| crystal | space group | case | functional | remark | mean electron effective mass [electron masses] |
|---|---|---|---|---|---|
| KGeSb | P6_3mc, hexagonal | - | TPSS | - | 0.07 |
| Cd2Cs2Br3Cl3 | R-3m, rhombohedral | 1 + 1 superlattice | GGA-PBEsol | - | 0.18 |
| Sn2ZrHfS4Se4 | P3m1, trigonal | 1 + 1 superlattice | LDA | - | 0.50 |
| MoWSe2S2 | P-6m2, hexagonal | 2 + 2 superlattice | GFN1-xTB (tight binding) | - | 0.59 |
| AlGaAsP | Pmm2, orthorhombic | 1 + 1 superlattice | GGA-PBE | - | 0.31 |
| SrO2 | I4/mmm, tetragonal | - | rSCAN | - | 0.60 |
| SnZnO2 | P4/nmm, tetragonal | 2 + 2 superlattice | r2SCAN+rVV10 | - | 0.37 |
| HfPbO3 | P4mm, tetragonal | - | GGA-PBE | - | 0.31 |
| Hf2LaRbO6 | Amm2, orthorhombic | - | GGA-PBEsol | - | 0.65 |
| CuSr2O2Br | R-3m, rhombohedral | - | LDA | doubtful | 0.95 |
| ScTlSeS | P2/m | 1 + 1 superlattice | GGA-PBEsol | - | 0.82 |
| ZnCdSeS | P3m1, trigonal | - | GGA-PBE | - | 0.11 |
| Al2Ga2AsP2Sb | Pm, monoclinic | - | GGA-PBEsol | doubtful: the gap is so narrow that the bands may be inverted | 0.15 |
| AlGa2InP4 | Pm, monoclinic | - | PBEsol+D3(BJ) | - | 0.16 |
| CsRbBr2 | P4/mmm | 4 + 4 superlattice | GGA-PBE | doubtful: the result may have an error that comes from the set-up or the analysis | 0.41 |
| Al2LiNaS4 | P3m1, trigonal | 1 + 1 superlattice | GGA-PBE | - | 0.28 |